Calculated properties

At the r2SCAN+rVV10 level, Ti-alloyed Al(111), with a top-layer Ti fraction of 0.25 (remark: the added element's arrangement is assumed) shows a d-band centre of top-layer Ti relative to the Fermi level of 1.06 eV.